Computed values

| compound | space group | functional | ΔH$_{f}$ [eV per atom] |
|---|---|---|---|
| tetragonal Mg$_{3}$Cu$_{2}$In | P4/mmm, #123 | TM | 0.0 |